[r2SCAN+rVV10] chalcopyrite MgSnP2(110) surface: adsorption energy of H2O calculated with this run's functional = -1.43 eV